{"compound": "KNa4CuO2Se", "space_group": "P4/mmm", "method": "MACE-MPA-0 (machine-learned potential)", "bulk modulus B [GPa]": 32}
{"compound": "MnCu₅", "space_group": "Cmmm, no. 65", "method": "MS-B86bl", "computed E_g [eV]": 0.0}
{"compound": "Ga₂Al₃Sb₅", "space_group": "I-4m2, no. 119", "method": "HSE06 hybrid DFT", "computed minimum direct energy gap [eV]": 1.487}
{"compound": "InAl4Sb5", "space_group": "Imm2", "method": "mTASK", "computed minimum direct energy gap [eV]": 2.176}
{"compound": "r-BN", "space_group": "R3m", "system": "-2% uniaxial strain along [11-20]", "method": "DFT-LDA", "elastic strain energy [meV atom⁻¹]": 9.627, "uniaxial normal stress (compression negative) [GPa]": -18.35}
{"compound": "WNb", "space_group": "R3, no. 146", "method": "r2SCAN meta-GGA", "computed E_g [eV]": 0.0}
{"compound": "Ti₃Ru", "space_group": "P4/mmm, no. 123", "method": "rVV10", "formation energy per atom [eV per atom]": -0.4}
{"compound": "ScGaN₂", "space_group": "P4/nmm, no. 129", "method": "HSE06 hybrid DFT", "remark": "doubtful: it includes the strain energy of another functional's geometry", "formation energy per atom [eV per atom]": -1.1}